Calculated properties

## Co₂N (No. 58), dilute Cu dopant
DFT (r2SCAN) results
heat of solution of Cu: 0.52 eV
heat of solution of Cu at saturation: 0.52 eV
change of volume by one atom of Cu: 1.6 Å³
excess of the heat at saturation over that from the element: 0.00 eV

## Fe₂Si₃ (No. 164), dilute Cu dopant
DFT (r2SCAN) results
heat of solution of Cu: -0.05 eV
heat of solution of Cu at saturation: -0.03 eV
change of volume by one atom of Cu: 3.1 Å³

## ScHf5N4 (C2/m), dilute Cu solute
DFT (r2SCAN) results
heat of solution of Cu: 2.25 eV
heat of solution of Cu at saturation: 2.79 eV
change of volume by one atom of Cu: 13.2 Å³
excess of the heat at saturation over that from the element: 0.54 eV

## beta-Ni₄Mo, dilute Cu dopant
DFT (r2SCAN) results
heat of solution of Cu: 0.22 eV
heat of solution of Cu at saturation: 0.22 eV
change of volume by one atom of Cu: 1.1 Å³
excess of the heat at saturation over that from the element: 0.00 eV

## marcasite-type RuN₂, dilute Cu dopant
DFT (r2SCAN) results
heat of solution of Cu: 0.93 eV
heat of solution of Cu at saturation: 0.93 eV
change of volume by one atom of Cu: 0.1 Å³
excess of the heat at saturation over that from the element: 0.00 eV

## Ti2SiC (P63/mmc), dilute Cu solute
DFT (r2SCAN) results
heat of solution of Cu: 0.66 eV
heat of solution of Cu at saturation: 0.78 eV
change of volume by one atom of Cu: 2.7 Å³
excess of the heat at saturation over that from the element: 0.12 eV

## Hf₄N₃ (No. 160), dilute Cu dopant
DFT (r2SCAN) results
heat of solution of Cu: 1.82 eV
heat of solution of Cu at saturation: 2.03 eV
change of volume by one atom of Cu: -1.3 Å³
excess of the heat at saturation over that from the element: 0.21 eV

## WTa₂ (No. 139), dilute Cu dopant
DFT (r2SCAN) results
heat of solution of Cu: 0.48 eV
heat of solution of Cu at saturation: 0.48 eV
change of volume by one atom of Cu: -2.8 Å³
excess of the heat at saturation over that from the element: 0.00 eV

## RuIr7 (Fm-3m), dilute Cu solute
DFT (r2SCAN) results
heat of solution of Cu: 0.13 eV
heat of solution of Cu at saturation: 0.13 eV
change of volume by one atom of Cu: -1.1 Å³
excess of the heat at saturation over that from the element: 0.00 eV

## Mo (Im-3m), dilute Cu solute
DFT (r2SCAN) results
heat of solution of Cu: 1.12 eV
heat of solution of Cu at saturation: 1.12 eV
change of volume by one atom of Cu: -3.2 Å³
excess of the heat at saturation over that from the element: 0.00 eV

## Hf₅CN₄ (No. 166), dilute Cu dopant
DFT (r2SCAN) results
heat of solution of Cu: 1.09 eV
heat of solution of Cu at saturation: 1.09 eV
change of volume by one atom of Cu: -0.6 Å³
excess of the heat at saturation over that from the element: 0.00 eV

## PdNb₂Ta₂ (No. 69), dilute Cu dopant
DFT (r2SCAN) results
heat of solution of Cu: -0.04 eV
heat of solution of Cu at saturation: -0.02 eV
change of volume by one atom of Cu: -2.5 Å³
excess of the heat at saturation over that from the element: 0.02 eV

## Nb13Pt3 (Amm2), dilute Cu solute
DFT (r2SCAN) results
heat of solution of Cu: 0.06 eV
heat of solution of Cu at saturation: 0.06 eV
change of volume by one atom of Cu: -2.0 Å³
excess of the heat at saturation over that from the element: 0.00 eV

## Co4Ir3 (Immm), dilute Cu solute
DFT (r2SCAN) results
heat of solution of Cu: 0.09 eV
heat of solution of Cu at saturation: 0.09 eV
change of volume by one atom of Cu: -2.4 Å³
excess of the heat at saturation over that from the element: 0.00 eV

## NbPt3 (Pmmn), dilute Cu solute
DFT (r2SCAN) results
heat of solution of Cu: -0.22 eV
heat of solution of Cu at saturation: -0.11 eV
change of volume by one atom of Cu: -2.7 Å³
excess of the heat at saturation over that from the element: 0.11 eV

## A15 PtNb₃, dilute Cu dopant
DFT (PBEsol) results
heat of solution of Cu: 0.33 eV
heat of solution of Cu at saturation: 0.34 eV
change of volume by one atom of Cu: -2.5 Å³
excess of the heat at saturation over that from the element: 0.01 eV

## TiHfC (No. 12), dilute Cu dopant
DFT (r2SCAN) results
heat of solution of Cu: 2.28 eV
heat of solution of Cu at saturation: 2.66 eV
change of volume by one atom of Cu: 9.1 Å³
excess of the heat at saturation over that from the element: 0.39 eV

## MnP-type NiSi (Pnma), dilute Cu solute
DFT (r2SCAN) results
heat of solution of Cu: 0.52 eV
heat of solution of Cu at saturation: 0.59 eV
change of volume by one atom of Cu: 2.3 Å³